First-principles data

* a shorted capacitor of tetragonal (P4mm) BaTiO3 (001) between Ag(001) electrodes, 17 cation planes thick, ending in TiO2, fcc Ag strained to fit the film, abrupt single-domain model: HSE06 band edges on the r2SCAN+rVV10 line-up (remark: this method missed its lab check; sensitive to the k-mesh; sensitive to spin; carriers spilled into the film in r2SCAN+rVV10, so barriers and fields reflect a pinned band edge, not the interface) electron barrier Φ_e at the interface with negative bound polarization charge 0.20 eV, electron injection barrier at the electrode to which the polarization points 0.15 eV, p-type Schottky barrier with polarisation pointing away from the interface 3.10 eV, E_F − E_V at the interface that the polarisation points towards 3.15 eV
* a shorted capacitor of tetragonal (P4mm) BaTiO3 (001) between Pt(001) electrodes, 17 cation planes thick, ending in TiO2, fcc Pt strained to fit the film, abrupt single-domain model: r2SCAN+rVV10 (remark: the same calculation in HSE06 missed its lab check; carriers spilled into the film in r2SCAN+rVV10, so barriers and fields reflect a pinned band edge, not the interface) electron barrier Φ_e at the interface with negative bound polarization charge 0.31 eV, electron injection barrier at the electrode to which the polarization points -0.29 eV, p-type Schottky barrier with polarisation pointing away from the interface 1.90 eV, E_F − E_V at the interface that the polarisation points towards 2.50 eV
* a shorted capacitor of tetragonal (P4mm) BaTiO3 (001) between RuO2-ended SrRuO3(001) electrodes, 17 cation planes thick, ending in BaO, cubic perovskite SrRuO3 strained to fit the film, abrupt single-domain model: spin-polarized r2SCAN+rVV10 on geometries relaxed without spin (remark: the same calculation in HSE06 missed its lab check; sensitive to spin) electron barrier Φ_e at the interface with negative bound polarization charge 0.95 eV, electron injection barrier at the electrode to which the polarization points 0.24 eV, p-type Schottky barrier with polarisation pointing away from the interface 1.25 eV, E_F − E_V at the interface that the polarisation points towards 1.96 eV
* orthorhombic (Pca2_1) Hf0.5Zr0.5O2(001) ferroelectric capacitor with Pd(111) electrodes at zero bias, 8 cation layers thick, ordered alloy, fcc Pd strained to match the film, abrupt interfaces, single domain, polarization relative to cubic fluorite: TASK on r2SCAN+rVV10 geometries (remark: the same calculation in HSE06 missed its lab check; the electrode is strained by up to 5.4%) electron barrier Φ_e at the interface with negative bound polarization charge 2.89 eV, electron injection barrier at the electrode to which the polarization points 3.26 eV, p-type Schottky barrier with polarisation pointing away from the interface 2.45 eV, E_F − E_V at the interface that the polarisation points towards 2.08 eV
* a shorted capacitor of wurtzite ZnO (0001) between Si-ended CoSi2(111) electrodes, 8 cation planes thick, fluorite-type CoSi2 strained to fit the film, abrupt single-domain model: RPBE on r2SCAN+rVV10 geometries (remark: the same calculation in HSE06 missed its lab check; an electrode reconstructed; carriers spilled into the film in r2SCAN+rVV10, so barriers and fields reflect a pinned band edge, not the interface) electron barrier Φ_e at the interface with negative bound polarization charge -1.12 eV, electron injection barrier at the electrode to which the polarization points -0.27 eV, p-type Schottky barrier with polarisation pointing away from the interface 2.03 eV, E_F − E_V at the interface that the polarisation points towards 1.18 eV
* a shorted capacitor of polar (Pca21) Hf0.5Zr0.5O2 (001) between Co-ended CoSi2(001) electrodes, 8 cation planes thick, ordered alloy, fluorite-type CoSi2 strained to fit the film, abrupt single-domain model, polarization counted from cubic fluorite: PBEsol in Quantum ESPRESSO on r2SCAN+rVV10 geometries (remark: the same calculation in HSE06 missed its lab check; the electrode is strained by up to 5.1%) electron barrier Φ_e at the interface with negative bound polarization charge 1.38 eV, electron injection barrier at the electrode to which the polarization points 2.46 eV, p-type Schottky barrier with polarisation pointing away from the interface 2.69 eV, E_F − E_V at the interface that the polarisation points towards 1.61 eV
* orthorhombic (Pca2_1) ZrO2(001) ferroelectric capacitor with Ir(111) electrodes at zero bias, single-domain slab with 8 cation planes, fcc iridium strained to fit it, atomically abrupt interfaces, polarization measured from the cubic fluorite structure: RPBE on r2SCAN+rVV10 geometries (remark: the same calculation in HSE06 missed its lab check; the electrode is strained by up to 6.2%) electron barrier Φ_e at the interface with negative bound polarization charge 2.31 eV, electron injection barrier at the electrode to which the polarization points 2.05 eV, p-type Schottky barrier with polarisation pointing away from the interface 1.65 eV, E_F − E_V at the interface that the polarisation points towards 1.91 eV
* short-circuited Rh(110)/wurtzite Al0.67Sc0.33N(0001)/Rh(110) capacitor, thickness 8 cation planes, cation-ordered alloy (zigzag chains of the less abundant cation), fcc-Rh strained in plane to the ferroelectric, atomically sharp interfaces, monodomain: RPBE on r2SCAN+rVV10 geometries (remark: the same calculation in HSE06 missed its lab check; the electrode is strained by up to 5.0%) electron barrier Φ_e at the interface with negative bound polarization charge 1.71 eV, electron injection barrier at the electrode to which the polarization points 0.85 eV, p-type Schottky barrier with polarisation pointing away from the interface 1.00 eV, E_F − E_V at the interface that the polarisation points towards 1.85 eV
* a shorted capacitor of polar (Pca21) ZrO2 (001) between Si-ended CoSi2(001) electrodes, 8 cation planes thick, fluorite-type CoSi2 strained to fit the film, abrupt single-domain model, polarization counted from cubic fluorite: HSE06 band edges on the r2SCAN+rVV10 line-up (remark: this method missed its lab check) electron barrier Φ_e at the interface with negative bound polarization charge 1.80 eV, electron injection barrier at the electrode to which the polarization points 1.77 eV, p-type Schottky barrier with polarisation pointing away from the interface 3.72 eV, E_F − E_V at the interface that the polarisation points towards 3.75 eV
* (001)-oriented SrVO3/P4mm-KNbO3/SrVO3 heterostructure with SrO-terminated electrodes under short-circuit boundary conditions, 17-cation-layer film, NbO2 termination, SrVO3 (cubic perovskite) strained to the film lattice, abrupt monodomain model: LDA on r2SCAN+rVV10 geometries (remark: the same calculation in HSE06 missed its lab check; sensitive to the k-mesh; carriers spilled into the film in r2SCAN+rVV10, so barriers and fields reflect a pinned band edge, not the interface) electron barrier Φ_e at the interface with negative bound polarization charge -0.28 eV, electron injection barrier at the electrode to which the polarization points -0.41 eV, p-type Schottky barrier with polarisation pointing away from the interface 1.80 eV, E_F − E_V at the interface that the polarisation points towards 1.92 eV
* zero-bias (short-circuit) wurtzite AlN(0001) capacitor with two RuO2-terminated SrRuO3(001) contacts, 8 cation planes thick, cubic perovskite SrRuO3 strained to fit the film, single domain: PBEsol on r2SCAN+rVV10 geometries (remark: the same calculation in HSE06 missed its lab check; an electrode reconstructed; an interface reacted; sensitive to spin) electron barrier Φ_e at the interface with negative bound polarization charge 2.65 eV, electron injection barrier at the electrode to which the polarization points 1.90 eV, p-type Schottky barrier with polarisation pointing away from the interface 1.55 eV, E_F − E_V at the interface that the polarisation points towards 2.30 eV
* WZ AlN(0001) between (0001)-oriented ruthenium plates with no voltage across them, 8 cation planes thick, hcp Ru strained to fit the film, abrupt single-domain model: RPBE on r2SCAN+rVV10 geometries (remark: the same calculation in HSE06 missed its lab check; sensitive to the k-mesh) electron barrier Φ_e at the interface with negative bound polarization charge 2.61 eV, electron injection barrier at the electrode to which the polarization points 2.79 eV, p-type Schottky barrier with polarisation pointing away from the interface 1.73 eV, E_F − E_V at the interface that the polarisation points towards 1.55 eV